Calculated properties

Within RPBE, the rhombohedral Sc2MgMn2Ni2Cu2Sb5(0001) surface (space group R3m, rhombohedral) is found to have an adsorption energy of atomic nitrogen at the GGA-RPBE level of 0.43 eV.
Within r2SCAN+rVV10, the monoclinic Zn9In14Te6Se24(110) surface (space group C2, monoclinic) (remark: perhaps lowered by a distortion) is found to have an E_surf of 0.56 J/m².
Within r2SCAN, the rhombohedral Pd4PtCu4Zn(11-20) surface (space group R3m, rhombohedral) (remark: on (11−20), with the saddle 0.18 eV below the gas) is found to have an Ea(H2(g) dissociative adsorption, r2SCAN) of 0 eV.
tetragonal KLaTa2O7 (space group P4122, tetragonal) was studied in PBEsol, where its E_form equals -3.00 eV/atom.